DFT results

Within r2SCAN meta-GGA, a neutral O vacancy (site 3 of 3) in LiMnBO3 (P-6) (36-atom cell) (remark: not the ground state) is found to have a total spin magnetic moment of the cell of 30 Bohr magnetons and a maximum atom-resolved spin moment of 4.362 Bohr magnetons.

S_N in monoclinic InAl2NAs2 (Cm, no. 8) (substituted fraction x = 1/6) was studied in MS-B86bl (remark: doubtful: it includes the strain energy of another functional's geometry), where its energy of substitution equals -0.73 eV.

The (110) face of tetragonal Fe4Pt4Ni (I4/mmm, no. 139) (11.4 Å slab) was studied in DFT (PBEsol), where its work function φ equals 4.98 eV.

Within r2SCAN meta-GGA, the (010) face of monoclinic In4AlP2Sb3 (Cm, no. 8) (6.5 Å slab) is found to have a CBM depth below vacuum of 4.48 eV.

I_Br (next to 2 Lu) in a sheet of LuScS2Br2 (substituted fraction x = 1/12) was studied in HSE06 hybrid DFT, where its energy of substitution equals 0.61 eV.

Within DFT-LDA, a thin (010)-oriented layer of TaPt2Si3 (ca. 9 Å thick, in the ordered crystal's own setting, outermost Ta sites occupied by V) is found to have a calculated bandgap of 0.00 eV.

Sb_Se in orthorhombic BaYAgS2Se (Cmcm, no. 63) (substituted fraction x = 1/6) was studied in DFT (PBEsol), where its energy of substitution equals 2.82 eV.

Within HSE06+D3(BJ), As_Sb (site 1 of 3) in hexagonal Sb2Te (P-3m1, no. 164) (substituted fraction x = 1/24) (remark: doubtful) is found to have a near-Fermi-level density of states (DOS, window half-width ≈ 0.4 eV) of 0.109 states/eV per atom.

Within HSE06 hybrid DFT, Ta substituting for Nb in D022 NbPd3 (I4/mmm) (1 in 9) is found to have an energy of substitution of -0.27 eV.

orthorhombic NbSi2C3 (Imm2, no. 44) was studied in PET-OMat-S (machine-learned potential) (remark: without LO-TO splitting), where its maximum zone-center phonon frequency (no LO-TO splitting) equals 750 cm^-1.

Within DFT (PBEsol), the (110) surface of Hg2InSe (C2/m) (3.9 Å film) is found to have an ionization potential of 4.63 eV.

Within DFT-LDA, a neutral V-on-Ga antisite (site 1 of 2) in V12Ga3Sn (Pmmm) (32-atom cell, from the pure elements) (remark: doubtful: it includes the strain energy of another functional's geometry) is found to have an energy of formation of 0.56 eV.

A sheet of NbCoTe2 (Cmce) (2 layers) was studied in r2SCAN meta-GGA, where its calculated bandgap equals 0.00 eV.

Neutral V_Ga (site 2 of 2) in monoclinic GaAlBP3 (Cm, no. 8) (36-site supercell) was studied in r²SCAN+D4, where its calculated width of the largest electronic gap close to EF equals 0.808 eV and its calculated energy gap between occupied and unoccupied states equals 0.000 eV.

Within TM, Ag_Zn in rhombohedral Rh2ZnSn4 (R-3m, no. 166) (substituted fraction x = 1/4) is found to have a near-Fermi-level density of states (DOS, window half-width ≈ 0.4 eV) of 0.420 states/eV per atom.

Within PET-MAD-S 1.6 (machine-learned potential), monoclinic ZrTa2Ru4Ga (C2/m, no. 12) is found to have an average volume per atom of 15.8 Å³ per atom.

The (11-20) face of rhombohedral LaZnPS (R-3m, no. 166) (10.8 Å slab) was studied in HSE06 hybrid DFT, where its calculated bandgap equals 1.96 eV.

Within HSE06 hybrid DFT, neutral V_N (site 1 of 3) in trigonal Al5BN3As3 (P3m1, no. 156) (relative to the pure elements, supercell of 48 atoms) (remark: doubtful: it includes the strain energy of another functional's geometry) is found to have an energy of formation of 3.65 eV.

A neutral Al-on-Ge antisite in BaLaAl2Ge2 (P-3m1) (54-atom cell) was studied in HISS (remark: doubtful: the cells may differ in a second way, such as a distortion that only some of them made, so their differences needn't come from the stated change), where its near-Fermi-level density of states (DOS, window half-width ≈ 0.4 eV) equals 0.339 states/eV per atom.

PtSbSe (P213) was studied in r²SCAN+SOC, where its near-Fermi-level density of states (DOS, window half-width ≈ 0.4 eV) equals 0.408 states/eV per atom.

rhombohedral Ta3W3Mo (R3m, no. 160) was studied in r2SCAN meta-GGA, where its near-Fermi-level density of states (DOS, window half-width ≈ 0.4 eV) equals 0.593 states/eV per atom.

The (11-20) face of trigonal Ga4NP2Sb (P3m1, no. 156) (7.6 Å slab) was studied in HSE06 hybrid DFT (remark: doubtful: it includes the strain energy of another functional's geometry), where its E_surf equals 0.12 J/m2.

A thin (110)-oriented layer of La8PtAu2 (slab thickness of about 10 Å, surface indexed in the ordered cell) was studied in DFT (PBEsol), where its near-Fermi-level density of states (DOS, window half-width ≈ 0.2 eV) equals 1.369 states/eV per atom.

Within r²SCAN+D3(BJ)-ATM, Lu_Ba (site 1 of 2) in orthorhombic BaTiO3 (C2221, no. 20) (substituted fraction x = 1/6) (remark: doubtful: the moment doesn't fit the electron count, so bands are partly filled on this k-mesh) is found to have a total spin magnetic moment of the cell of 0.889 Bohr magnetons and a maximum atom-resolved spin moment of 0.180 Bohr magnetons.

Neutral Si_Ge (next to 2 Ge and 2 Si) in tetragonal Ge4SiC (I-4m2, no. 119) (30-site supercell) was studied in HISS, where its near-Fermi-level density of states (DOS, window half-width ≈ 0.4 eV) equals 0.008 states/eV per atom.

The (110) face of cubic SrCaAuAg (F-43m, no. 216) (7.9 Å slab) was studied in HSE06 hybrid DFT, where its calculated bandgap equals 0.00 eV.

Na_Sr in rhombohedral SrPt4Ga2Al (R-3m, no. 166) (substituted fraction x = 1/4) was studied in HSE06 hybrid DFT (remark: doubtful: it includes the strain energy of another functional's geometry), where its energy of substitution equals 1.81 eV.

Within HSE06 hybrid DFT, the (110) surface of Hg2STe (I-42d) (8.8 Å film) is found to have an ionization potential of 5.67 eV.

tetragonal BaPdSi3 (I4mm, no. 107) was studied in r²SCAN+SOC, where its E_form equals -0.50 eV atom⁻¹.

hexagonal Mg3La3PdIn2 (P-62m, no. 189) was studied in MACE-MPA-0 (machine-learned potential), where its G_Hill equals 29.30 GPa, its Young's modulus E in the Hill approximation equals 73.65 GPa, its elastic stiffness c11 equals 82.75 GPa, its elastic stiffness c12 equals 28.21 GPa, its elastic stiffness c13 equals 39.21 GPa and its elastic stiffness c33 equals 76.08 GPa.

monoclinic Ti4Mo (P21/m, no. 11) was studied in DFT (PBEsol), where its average volume per atom equals 16.1 Å³ per atom.

A nanosheet of MgSn3O4 was studied in HSEsol, where its calculated bandgap equals 1.54 eV.